First-principles data

* orthorhombic LaCrOS₂ (Pnma): DFT (r2SCAN) bulk modulus B0 97 GPa